Simulation summary

Crystal, Symmetry, Case, Theory, Remark, Electron work function [eV]
CoNiSi4, P4/mmm, "(101) surface, 9.3 Å film", PBE, -, 5.01
Mo4SSeTe6, -, "neutral Te on the Mo site (TeMo) (next to 2 Mo, 1 Se and 5 Te) in a sheet, 24-atom host supercell", PBE, doubtful, 4.63
tungsten molybdenum silicide W2MoSi6, Fmmm, "(100)-oriented surface, 6.8 Å slab", r2SCAN, -, 4.26
Nb-Au compound Nb3Au2, I4/mmm, "(001)-oriented surface, 15.1 Å slab", PBEsol, -, 4.89